Calculated properties

Within DFT-r2SCAN, arsenic substituting for oxygen in wurtzite beryllia (charge state -1) is found to have a distance between As and its 3 nearest Be neighbours of 1.96 Å, an As–Be bond-stretching force constant (3 nearest Be neighbours) of 15.0 eV/Å², a distance between As and its 4th closest Be neighbour of 1.98 Å and a spring constant along the line from arsenic to the 4th closest beryllium atom of 13.4 eV/Å².